DFT results

HSEsol predicts that P<sub>N</sub> in tetragonal NTiW [I4<sub>1</sub>md] (sublattice concentration 1/10) has a density of electronic states g(E) within roughly 0.4 eV on either side of the Fermi level of 0.388 states/eV per atom.
WC predicts that neutral Cd<sub>i</sub> in monoclinic B<sub>3</sub>Cd<sub>5</sub>ClO<sub>9</sub> [Cm] (36-atom supercell, referenced to the pure elements) (remark: doubtful: it includes the strain energy of another functional's geometry) has a defect formation energy of 3.70 eV.
r2SCAN+D4 predicts that Cs2Cd2OSe2 [C2/m] has a harmonic mean of the directional hole effective masses of 0.739 m₀.
r2SCAN-L gives monoclinic AlFr<sub>2</sub>Sb<sub>2</sub> [C2/c] a density of electronic states g(E) within roughly 0.4 eV on either side of the Fermi level of 0.819 states/eV per atom.